At the GGA-PBEsol level, the band of the bend of CH bonded to two C and Hf (the 2nd highest in wavenumber of 6 such; one mode per cell) at the reacting site before the step O-H* + (O)2Hf(C5H5)(NMe2)* → (O)3Hf(C5H5)* + HNMe2 (earlier: HfCp(NMe2)3 binds at O-H and loses NMe2 as HNMe2, then the grafted group loses NMe2 as HNMe2 to another O-H) on amorphous SiO2 slab bearing 4.1 OH per square nanometer of surface (simulation cell of 1.5 nm²) (remark: not checked against measurements; one small patch, and a learned potential made the glass) shows an infrared intensity (per cell, field normal to the surface) of 0.0 km/mol.